Q: What does r²SCAN give for substitutional Co on the La site (CoLa) in hexagonal La2O3 (total spin moment of 3 μB in the -1 charge state and 2 μB in the -2 charge state, with a metastable structure in the -2 charge state) (remark: it has rearranged away from the named sites; one vibration describes it poorly; the host also self-traps holes; such values missed their lab check)?
A: The FWHM at 0 K of the luminescence from hole capture by a centre of charge -2 is 0.38 eV.

Q: What does RPBE on rescaled r2SCAN geometries give for helium trapped by the tungsten vacancy in cubic WN in Pm-3m, cubic (remark: not checked against measurements)?
A: The base-10 logarithm of the number of vacancies per host atom needed to bind half of the helium atoms at 100 °C is -5.3, the base-10 logarithm of the number of vacancies per host atom needed to bind half of the helium atoms at 400 °C is -3.4 and the base-10 logarithm of the number of vacancies per host atom needed to bind half of the helium atoms at 800 °C is -2.5.

Task: estimate the r2SCAN-D4//ωB97X-D3(BJ) result for the gas-phase dissociative ionization e⁻ + Mo(CO)4(py) → Mo(CO)3(py) + CO⁺ + 2 e⁻ (py: pyridine) (remark: not checked against measurements).
Answer: thermochemical onset at 0 K 15.52 eV

Task: estimate the TASK result for C on O's site near the interface of amorphous SiO2 on β-Ga2O3(-201) (3.2 Å into β-Ga2O3 from interface 1) (remark: one site in one model; a metastable level in HSE06; the same calculation in HSE06 missed its lab check).
Answer: thermodynamic transition level ε(+1/0) relative to the β-Ga2O3 VBM 1.80 eV, thermodynamic transition level ε(0/-1) relative to the β-Ga2O3 VBM 1.70 eV and thermodynamic transition level ε(-1/-2) relative to the β-Ga2O3 VBM 1.63 eV

Task: estimate the HISS result for interstitial O near the interface of SiO2 on the polar faces of 4H-SiC (0.4 Å into the amorphous SiO2 from interface 2, the C face, (000-1), of 4H-SiC against SiO2, bonded to 1 C + 1 Si at charge +1, bonded to 3 Si at charge -2) (remark: one site in one model; a metastable level in HSE06; the same calculation in HSE06 missed its lab check).
Answer: trap energy E_T − E_V for the -1/-2 transition, with E_V of 4H-SiC 3.25 eV

Q: What does HSE06 ΔSCF on r2SCAN geometries give for an O atom (neighbours Ga at 1.82 Å (which has 3 O), Ga at 1.88 Å (4 O), Zn at 2.05 Å (4 O); 2.54 Å from the defect) at an O vacancy holding one H (charge +1; as H on metal; the missing O was bonded to 1 Ga and 3 Zn; nearest metals Ga at 1.8 Å, Zn at 2.1 Å, Zn at 2.6 Å, Zn at 2.8 Å and Ga at 3.2 Å) in amorphous Ga-Zn-O with Ga:Zn = 1:5 (remark: not checked against measurements; a learned potential made the glass; without the cell's charged background, about 0.2 eV higher per unit of positive charge)?
A: The O 1s core-level binding energy shift relative to the O average in the defect-free film is 0.62 eV.

Q: What does HSE give for the Au-Na pair (Au_Si–Na_i) in diamond cubic Si in Fd-3m, cubic (total spin moment of 0 μB in the 0 charge state and 1 μB in the -1 charge state, with a metastable structure in the 0 charge state) (remark: the spin is unsure; a lower electronic state was found; the carrier changes its orbital on the way; such barriers missed their lab check, and real ones can be far lower)?
A: The ΔE_b for electron capture, q = 0 (classical, from potential energy curves along the configuration coordinate) is 0.38 eV and the ΔE_b for e⁻ capture (Marcus), initial charge state 0 is 0.11 eV.

Q: What does optB88-vdW//rev-vdW-DF2 give for the reaction SiH2Cl2* → SiHCl2* + H* on Si-terminated NbSi2(10-12) precovered with 7.8 CH3O per nm² (periodic surface cell of 1.53 square nanometres) (remark: the same calculation in rev-vdW-DF2 missed its lab check on clean surfaces' barriers; the surface itself rearranges; an adsorbed state may be short-lived; it may split as it lands; the saddle has no imaginary mode on a rigid slab; the layer rearranges into a higher form than its reference, and a lower one may exist)?
A: The intrinsic activation energy of the surface step, from the adsorbed reactant is 1.57 eV.